{"compound": "InGaZnO4 (amorphous)", "system": "O atom (of a hydroxyl; neighbours Zn at 1.98 Å (which has 4 O), In at 2.32 Å (6 O), In at 2.37 Å (7 O); H at 0.990 Å; 0.99 Å from the defect) at interstitial H (charge -1; as a hydroxyl; nearest metals In at 2.6 Å, Zn at 2.6 Å, Ga at 2.7 Å, In at 2.7 Å and In at 2.7 Å)", "method": "DFT (r2SCAN)", "remark": "not checked against measurements; a learned potential made the glass; metals trap two of the electrons, and in HSE06 such forms are almost never as stable as charge +1; without the cell's charged background, about 0.2 eV higher per unit of positive charge; with the core hole its sign may differ", "initial-state oxygen 1s core-electron binding energy minus its mean value in the film without defects [eV]": -0.38, "initial-state O 1s core-level binding energy shift relative to the same atom in the defect-free structure [eV]": -0.80}